Simulation summary

Calculations on the O6SnSrTe(11-20) surface in P312, trigonal (t_film = 10.7 Å) with SCAN yield an ionization potential of 7.09 eV.